Formula	Space group	Case	Theory	Remark	Result
CaCdNb4O12	C2/m	-1.5% uniaxial strain along [010], other dimensions held	DFT-r2SCAN	doubtful	direction-averaged hole mass mh (harmonic mean) 1.415 m_0
ordered Ti₀.₅Hf₀.₅N	R3̄m	external pressure of 4 GPa	optB88-vdW	-	average DOS within approximately ±0.2 eV of the Fermi level 0.401 states/eV per atom; mean Fermi speed 6.244 10⁵ m/s
Zn₅S₂Se₂Te	P1̄	-	DFT-PBEsol	-	E_f -0.41 eV per atom
NaLi₃Au₄Br₈	R3̄m	under biaxial strain of +2.4% in the (0001) plane	DFT-r2SCAN	-	E(ε) − E(0) 2.080 meV per atom; half-trace of the in-plane stress tensor (compression negative) 0.515 GPa